Simulation summary

formula & symmetry & theory & energy of formation [eV/atom] \\
\hline
Mg2PtRhCu4 & No. 139 & r²SCAN+SOC & -0.3 \\